{"compound": "W2Mo2S7Te", "space_group": "P3m1", "method": "PBE+D3(BJ)", "K0 [GPa]": 63}
{"compound": "skutterudite LaRu4P12", "system": "-1.5% biaxial strain in the (001) plane", "method": "optB88-vdW", "V/N [Å³/atom]": 15.7}
{"compound": "Cu2FCl", "space_group": "P4/mmm", "system": "at 4 GPa", "method": "DFT-PBEsol", "V/N [Å³/atom]": 12.8}
{"compound": "In3SbAs2", "space_group": "P3m1", "method": "DFT-PBEsol", "remark": "doubtful: the k-mesh, or the interpolation on it, may be too coarse", "polycrystalline longitudinal elastic wave velocity vl [km/s]": 3.724, "polycrystalline transverse sound velocity [km/s]": 1.926, "elastic Debye temperature θD [K]": 205.8}